{"formula": "bare W(110) versus amorphous Si3N4 with surface densities of 4.3 nm⁻² NH2 and 4.3 nm⁻² NH", "case": "initial uptake of dimethylbis(methylcyclopentadienyl)hafnium after the inhibitor aniline (100 Pa; a full layer wherever it stays), precursor at 10 Pa", "xc": "transition-state theory on r2SCAN+rVV10 (no better than guessing on published processes)", "remark": "this method missed its lab check on sticking probabilities; first steps on ideal surfaces, not a film's selectivity; one patch of a glass that a learned potential made; the slab has a lower form; this approach missed its lab check on selectivity; uptake on W(110) is rough", "log10 of the uptake rate on W(110) over that on Si3N4 (150 °C)": 7.9, "log10 of the uptake rate on W(110) over that on Si3N4 (250 °C)": 6.4, "log10 of the uptake rate on W(110) over that on Si3N4 (350 °C)": 5.4}